Computed values

1. a-Ga-Zn-O (cation ratio Ga:Zn = 5:1), O atom (bonded to 2 Ga and 1 Zn; 2.58 Å from the defect) at an O vacancy holding two H (charge +2; as one H on metal and a hydroxyl; the missing O was bonded to 3 Ga; nearest metals Ga at 1.8 Å, Ga at 2.0 Å, Ga at 2.2 Å, Ga at 3.1 Å and Zn at 3.6 Å): r2SCAN (remark: such values missed their lab check; a learned potential made the glass) ¹⁷O C_Q 5.30 MHz, EFG tensor asymmetry 0.57
2. amorphous phase of In-Ga-Zn-O with 5:1:6 cation stoichiometry, O atom (bonded to 1 In and 3 Zn; 3.04 Å from the defect) at interstitial H (charge +1; as a hydroxyl; nearest metals Zn at 2.5 Å, Zn at 2.5 Å, Zn at 2.5 Å, Zn at 2.6 Å and Zn at 2.8 Å): LAK on r2SCAN geometries (remark: such values missed their lab check; a learned potential made the glass; includes a lasting rearrangement of the glass) ¹⁷O C_Q -1.16 MHz
3. a-In-Zn-O (cation ratio In:Zn = 5:1), O atom (bonded to 3 In and 1 Zn; 2.61 Å from the defect) at an O vacancy with one H 4.1 Å away (charge +1; as H on metal; the missing O was bonded to 4 In; the metals nearest to the vacant site are In at 2.2 Å, In at 2.3 Å, In at 2.5 Å, In at 2.7 Å and Zn at 2.9 Å): LAK on r2SCAN geometries (remark: such values missed their lab check; a learned potential made the glass) ¹⁷O C_Q -1.30 MHz
4. amorphous phase of In-Ga-Zn-O with 3:2:1 cation stoichiometry, O atom (bonded to 3 In and 1 Zn; 2.88 Å from the defect) at an O vacancy holding two H (charge +2; as one H on metal and a hydroxyl; the missing O was bonded to 2 In, 1 Ga and 1 Zn; nearest metals Zn at 1.8 Å, Ga at 1.9 Å, In at 2.8 Å, In at 2.8 Å and In at 3.2 Å): HSE06 on r2SCAN geometries (remark: such values missed their lab check; a learned potential made the glass; the sign means little, as η is near 1) ¹⁷O C_Q 1.95 MHz
5. a-In-Zn-O (cation ratio In:Zn = 1:1), O atom (bonded to 2 In and 1 Zn at 1.92 to 2.11 Å), quenched, defect-free, sample ID 5: r2SCAN with semicore states (remark: such values missed their lab check; a learned potential made the glass) ¹⁷O C_Q 3.28 MHz
6. amorphous In-Ga-Zn oxide (In:Ga:Zn = 2:3:1), O atom (bonded to 3 Ga; to 3 Ga and 1 Zn without the defect; 3.69 Å from the defect) at interstitial H (charge -1; as H on metal; nearest metals Ga at 1.9 Å, In at 1.9 Å, Ga at 3.0 Å, Ga at 3.2 Å and Ga at 3.3 Å): LAK on r2SCAN geometries (remark: such values missed their lab check; a learned potential made the glass; usually not the lowest form at this charge) ¹⁷O C_Q 4.27 MHz
7. a-In-Zn-O (cation ratio In:Zn = 2:1), O atom (bonded to 2 In and 1 Zn; 2.72 Å from the defect) at interstitial H (charge -1; as H on metal; nearest metals In at 1.8 Å, In at 2.0 Å, Zn at 2.9 Å, Zn at 3.1 Å and In at 3.4 Å): r2SCAN (remark: such values missed their lab check; a learned potential made the glass; usually not the lowest form at this charge) ¹⁷O C_Q 6.22 MHz, EFG tensor asymmetry 0.45
8. a-In-Ga-O (cation ratio In:Ga = 1:2), O atom (bonded to 2 In and 1 Ga at 1.82 to 2.19 Å), quenched, defect-free, sample ID 6: LAK on r2SCAN geometries (remark: such values missed their lab check; a learned potential made the glass) ¹⁷O C_Q 5.14 MHz
9. amorphous Ga-Zn oxide (Ga:Zn = 1:1), O atom (bonded to 2 Ga and 1 Zn; 3.51 Å from the defect) at interstitial H (charge -1; as a hydroxyl; nearest metals Zn at 2.4 Å, Zn at 2.5 Å, Ga at 2.6 Å, Ga at 2.8 Å and Zn at 3.0 Å): r2SCAN (remark: such values missed their lab check; a learned potential made the glass; metals trap two of the electrons; includes a lasting rearrangement of the glass) ¹⁷O C_Q -5.06 MHz, EFG tensor asymmetry 0.87
10. amorphous In-Zn oxide (In:Zn = 1:2), O atom (bonded to 1 In and 2 Zn; 2.59 Å from the defect) at interstitial H (charge -1; as H on metal; nearest metals In at 1.9 Å, Zn at 2.0 Å, In at 2.2 Å, In at 3.2 Å and In at 3.2 Å): HSE06 on r2SCAN geometries (remark: such values missed their lab check; a learned potential made the glass; usually not the lowest form at this charge) ¹⁷O C_Q 3.62 MHz
11. a-Ga-Zn-O (cation ratio Ga:Zn = 1:2), O atom (bonded to 2 Ga and 2 Zn; 2.03 Å from the defect) at an O vacancy (charge +2; the missing O was bonded to 1 Ga and 3 Zn; nearest metals Zn at 2.1 Å, Ga at 2.3 Å, Zn at 2.5 Å, Zn at 2.7 Å and Zn at 2.9 Å): r2SCAN (remark: such values missed their lab check; a learned potential made the glass; includes a lasting rearrangement of the glass) ¹⁷O C_Q 4.67 MHz, EFG tensor asymmetry 0.63
12. amorphous phase of In-Ga-Zn-O with 3:1:1 cation stoichiometry, O atom (bonded to 4 In and 1 Zn; 2.60 Å from the defect) at an O vacancy holding one H (charge -1; as H on metal; the missing O was bonded to 2 In and 2 Zn; nearest metals Zn at 1.7 Å, Zn at 1.9 Å, In at 2.4 Å, Zn at 2.5 Å and Ga at 3.2 Å): HSE06 on r2SCAN geometries (remark: such values missed their lab check; a learned potential made the glass; it may ionize in a larger cell; metals trap two of the electrons, and in HSE06 such forms are almost never as stable as charge +1; includes a lasting rearrangement of the glass) ¹⁷O C_Q -3.31 MHz
13. amorphous form of In2O3, O atom (bonded to 3 In at 2.07 to 2.11 Å) (the higher in coupling of 2 such), quenched, defect-free, sample ID 7: LAK on r2SCAN geometries (remark: such values missed their lab check; a learned potential made the glass) ¹⁷O C_Q 4.38 MHz
14. amorphous In-Ga-Zn oxide (In:Ga:Zn = 4:1:1), O atom (bonded to 2 In and 1 Ga; 2.96 Å from the defect) at interstitial H (charge -1; as H on metal; nearest metals Zn at 1.8 Å, In at 1.8 Å, Zn at 3.2 Å, Ga at 3.4 Å and Ga at 3.7 Å): HSE06 on r2SCAN geometries (remark: such values missed their lab check; a learned potential made the glass; usually not the lowest form at this charge; includes a lasting rearrangement of the glass) ¹⁷O C_Q 6.19 MHz
15. amorphous Ga-Zn oxide (Ga:Zn = 2:1), O atom (bonded to 3 Ga; 3.99 Å from the defect) at an O vacancy (charge 0; the missing O was bonded to 3 Ga; nearest metals Ga at 1.3 Å, Ga at 1.8 Å, Ga at 2.9 Å, Zn at 3.4 Å and Ga at 3.5 Å): LAK on r2SCAN geometries (remark: such values missed their lab check; a learned potential made the glass; includes a lasting rearrangement of the glass) ¹⁷O C_Q 5.63 MHz
16. amorphous phase of In-Ga-Zn-O with 3:1:2 cation stoichiometry, O atom (bonded to 4 In; 3.40 Å from the defect) at an O vacancy with one H 2.3 Å away (charge -1; as H on metal; the missing O was bonded to 3 In and 1 Ga; the metals nearest to the vacant site are Ga at 1.8 Å, In at 2.1 Å, In at 2.3 Å, In at 2.7 Å and Zn at 3.0 Å): HSE06 on r2SCAN geometries (remark: such values missed their lab check; a learned potential made the glass; the structure isn't a minimum in HSE06; it may ionize in a larger cell; metals trap two of the electrons, and in HSE06 such forms are almost never as stable as charge +1) ¹⁷O C_Q 3.61 MHz
17. amorphous InGaZnO4 quenched at 3 K/ps, O atom (neighbours Ga at 1.96 Å (which has 4 O), In at 2.09 Å (5 O), In at 2.17 Å (5 O), Zn at 2.25 Å (5 O); 1.8 Å from the defect) at an O vacancy (charge +2; the missing O was bonded to 2 In and 1 Ga; nearest metals In at 2.0 Å, Ga at 2.1 Å, Ga at 2.5 Å, In at 2.7 Å and Ga at 3.3 Å): LAK on r2SCAN geometries (remark: such values missed their lab check; a learned potential made the glass) ¹⁷O C_Q -2.81 MHz, EFG tensor asymmetry 0.38
18. amorphous phase of In-Ga-Zn-O with 1:4:1 cation stoichiometry, O atom (bonded to 3 Ga; 1.99 Å from the defect) at interstitial H (charge +1; as a hydroxyl; nearest metals Ga at 2.4 Å, Ga at 2.4 Å, Ga at 2.8 Å, Zn at 3.0 Å and Ga at 3.1 Å): HSE06 on r2SCAN geometries (remark: such values missed their lab check; a learned potential made the glass) ¹⁷O C_Q 3.72 MHz
19. a-In-Ga-O (cation ratio In:Ga = 1:1), O atom (bonded to 4 In and 1 Ga; 2.93 Å from the defect) at an O vacancy holding one H (charge -1; as H on metal; the missing O was bonded to 4 In; nearest metals In at 2.0 Å, In at 2.1 Å, In at 2.3 Å, In at 2.4 Å and In at 3.8 Å): LAK on r2SCAN geometries (remark: such values missed their lab check; a learned potential made the glass; it may ionize in a larger cell; metals trap two of the electrons, and in HSE06 such forms are almost never as stable as charge +1; the sign means little, as η is near 1) ¹⁷O C_Q 1.77 MHz
20. a-Ga-Zn-O (cation ratio Ga:Zn = 1:5), O atom (bonded to 4 Zn; 3.38 Å from the defect) at an O vacancy (charge 0; the missing O was bonded to 1 Ga and 3 Zn; nearest metals Zn at 1.4 Å, Zn at 1.8 Å, Zn at 1.9 Å, Ga at 3.0 Å and Zn at 3.4 Å): r2SCAN (remark: such values missed their lab check; a learned potential made the glass; includes a lasting rearrangement of the glass) ¹⁷O C_Q -1.75 MHz, EFG tensor asymmetry 0.50
21. amorphous In-Ga oxide (In:Ga = 2:1), O atom (bonded to 2 In and 2 Ga; 3.04 Å from the defect) at interstitial H (charge -1; as a hydroxyl; nearest metals Ga at 2.4 Å, In at 2.5 Å, In at 2.6 Å, In at 2.6 Å and In at 2.9 Å): HSE06 on r2SCAN geometries (remark: such values missed their lab check; a learned potential made the glass; it may ionize in a larger cell; metals trap two of the electrons, and in HSE06 such forms are almost never as stable as charge +1) ¹⁷O C_Q 3.75 MHz
22. amorphous phase of In-Ga-Zn-O with 2:1:3 cation stoichiometry, O atom (bonded to 1 In, 1 Ga and 1 Zn; to 1 In, 1 Ga and 2 Zn without the defect; 3.43 Å from the defect) at interstitial H (charge +1; as a hydroxyl; nearest metals Zn at 2.4 Å, Zn at 2.5 Å, Zn at 2.6 Å, Ga at 2.9 Å and Zn at 3.2 Å): LAK on r2SCAN geometries (remark: such values missed their lab check; a learned potential made the glass; includes a lasting rearrangement of the glass) ¹⁷O C_Q 4.14 MHz
23. amorphous phase of In-Ga-Zn-O with 1:2:1 cation stoichiometry, O atom (bonded to 1 In, 1 Ga and 2 Zn; 2.76 Å from the defect) at an O vacancy holding one H (charge +1; as H on metal; the missing O was bonded to 2 In and 1 Ga; nearest metals Ga at 1.9 Å, In at 2.3 Å, In at 2.3 Å, Zn at 3.0 Å and In at 3.7 Å): r2SCAN (remark: such values missed their lab check; a learned potential made the glass) ¹⁷O C_Q 3.73 MHz, EFG tensor asymmetry 0.25
24. amorphous In-Ga-Zn oxide (In:Ga:Zn = 1:3:2), O atom (bonded to 2 In and 2 Ga at 1.86 to 2.38 Å), defect-free, quenched sample 8: r2SCAN with semicore states (remark: such values missed their lab check; a learned potential made the glass) ¹⁷O C_Q 3.73 MHz
25. amorphous phase of In-Ga-Zn-O with 1:3:6 cation stoichiometry, O atom (bonded to 1 In, 1 Ga and 1 Zn at 1.89 to 2.07 Å), quenched, defect-free, sample ID 5: r2SCAN with semicore states (remark: such values missed their lab check; a learned potential made the glass) ¹⁷O C_Q 3.89 MHz
26. amorphous phase of In-Ga-Zn-O with 1:1:4 cation stoichiometry, O atom (bonded to 1 In, 1 Ga and 1 Zn; 2.89 Å from the defect) at an O vacancy (charge 0; the missing O was bonded to 1 In and 3 Zn; nearest metals Zn at 1.5 Å, Zn at 1.6 Å, Zn at 1.6 Å, In at 2.4 Å and Zn at 3.6 Å): r2SCAN (remark: such values missed their lab check; a learned potential made the glass) ¹⁷O C_Q 4.52 MHz, EFG tensor asymmetry 0.35
27. amorphous In-Ga oxide (In:Ga = 1:5), O atom (bonded to 1 In and 2 Ga; 3.06 Å from the defect) at an O vacancy (charge 0; the missing O was bonded to 3 Ga; nearest metals Ga at 1.9 Å, Ga at 2.2 Å, Ga at 2.4 Å, Ga at 2.6 Å and Ga at 3.9 Å): HSE06 on r2SCAN geometries (remark: such values missed their lab check; a learned potential made the glass; the sign means little, as η is near 1) ¹⁷O C_Q -5.00 MHz
28. amorphous In-Zn oxide (In:Zn = 1:5), O atom (bonded to 1 In and 3 Zn; 3.53 Å from the defect) at an O vacancy (charge 0; the missing O was bonded to 1 In and 3 Zn; nearest metals Zn at 1.6 Å, Zn at 2.1 Å, Zn at 2.3 Å, In at 2.6 Å and Zn at 3.3 Å): r2SCAN (remark: such values missed their lab check; a learned potential made the glass) ¹⁷O C_Q -2.03 MHz, EFG tensor asymmetry 0.41
29. amorphous In-Ga-Zn oxide (In:Ga:Zn = 10:1:1), O atom (bonded to 4 In; 3.87 Å from the defect) at interstitial H (charge -1; as H on metal; nearest metals In at 1.7 Å, In at 2.0 Å, In at 3.1 Å, In at 3.5 Å and Ga at 3.7 Å): HSE06 on r2SCAN geometries (remark: such values missed their lab check; a learned potential made the glass; usually not the lowest form at this charge) ¹⁷O C_Q 3.93 MHz
30. amorphous phase of In-Ga-Zn-O with 2:1:1 cation stoichiometry, O atom (bonded to 3 In and 1 Ga; 3.08 Å from the defect) at two interstitial H from a split H2 (charge 0; as one H on metal and a hydroxyl; the metals nearest to either H are In at 1.7 Å, Zn at 2.5 Å, Ga at 2.6 Å, In at 2.6 Å and Ga at 3.0 Å): HSE06 on r2SCAN geometries (remark: such values missed their lab check; a learned potential made the glass; the structure isn't a minimum in HSE06; the sign means little, as η is near 1) ¹⁷O C_Q 1.97 MHz
31. a-In-Ga-O (cation ratio In:Ga = 3:1), O atom (bonded to 3 In and 1 Ga; 2.93 Å from the defect) at interstitial H (charge -1; as a hydroxyl; nearest metals In at 2.4 Å, In at 2.6 Å, In at 2.8 Å, In at 2.8 Å and In at 3.5 Å): r2SCAN (remark: such values missed their lab check; a learned potential made the glass; it may ionize in a larger cell; metals trap two of the electrons, and in HSE06 such forms are almost never as stable as charge +1; includes a lasting rearrangement of the glass; the sign means little, as η is near 1) ¹⁷O C_Q -3.07 MHz, EFG tensor asymmetry 0.97